| Crystal | Case | Theory | Remark | Result |
|---|---|---|---|---|
| amorphous Si3N4 surface with 4.3 NH2 and 4.3 NH groups per nm² | intact adsorbed WF6, adsorbed at an areal density of 0.86/nm² | r2SCAN on r2SCAN+rVV10 geometries | one small patch, and a learned potential made the glass; the surface is metastable, as it has a lower form; partly dissociated, with a bond stretched by over 18% | adsorption-induced vacuum level shift ΔE_vac (relative to the surface without adsorbate) 1.16 eV |
| transition state for diffusion of H into the stepped Mo(321) surface | θ_H = 10.8 nm⁻² (6 atoms/cell), least-bound adatom between its lowest on-surface minimum and its lowest subsurface minimum at depth ≤ 2.15 Å, rest of the adlayer still adsorbed | rev-vdW-DF2 | - | ν⊥(H) (lower of two modes perpendicular to the path, fixed host) 1522 1/cm; H vib. freq. (fixed host, higher of 2 modes ⊥ to path) 1995 1/cm |